Formula & Symmetry & System & Theory & Remark & Result \\
\hline
MgHfN2 & P3m1 & - & GGA-PBEsol & - & lowest optical-branch frequency at the BZ center (negative for an imaginary mode) 141.3 cm⁻¹ \\
Ga2Al2AsSb3 & P3m1 & +1% biaxial strain parallel to (11-20) & r²SCAN & - & lowest optical-branch frequency at the BZ center (negative for an imaginary mode) 42.08 cm⁻¹ \\
ZnAu2GeS2Se2 & C2 & - & r²SCAN & - & hole effective mass (harmonic mean over directions) 0.316 m₀ \\
CdZn6S7 & R3m & - & r²SCAN & - & computed smallest direct gap 2.138 eV \\
BeLiVO4 & I-4 & - & GGA-PBEsol & - & formation energy from the elements -2.52 eV/atom \\
IrPt2 & P-3m1 & - & GGA-PBEsol & - & lowest optical-branch frequency at the BZ center (negative for an imaginary mode) 82.67 cm⁻¹; 300 K lattice-scattering resistivity in the basal plane 9.386 micro-ohm cm; c-axis electron-phonon resistivity at 300 K 10.31 micro-ohm cm; EPC constant λ 0.481; electron mean free path λ (300 K) 5.195 nm \\
B2 calcium oxide & - & - & WC & doubtful: it includes the strain energy of another functional's geometry & E − E_rocksalt 460.8 meV per atom \\
MgZrPd2 & I4/mmm & - & r²SCAN & - & volume 17.3 A^3/atom \\
zinc-blende gallium antimonide & F-43m & shear strain of +1.2% between the [001] and [110] directions & N12 & - & energy difference ΔE with respect to the unstrained lattice 0.447 meV per atom; tangential stress 0.444 GPa \\
Ag8Al & I4/mmm & -3% biaxial strain in the (110) plane & GGA-PBEsol & - & near-Fermi-level density of states (DOS, window half-width ≈ 0.2 eV) 0.277 states/eV per atom; ⟨σ_∥⟩ (tension positive) -3.501 GPa \\
Sc5In3N8 & Immm & - & PET-OMAD-S (machine-learned potential) & - & formation energy from the elements -1.20 eV/atom \\
Au3CuAg2 & C2/m & under uniaxial strain of +1.5% in the [010] direction & HSE12s+SOC & - & near-Fermi-level density of states (DOS, window half-width ≈ 0.2 eV) 0.213 states/eV per atom; energy difference ΔE with respect to the unstrained lattice 0.911 meV per atom; applied uniaxial stress (σ > 0 for tension) 0.732 GPa \\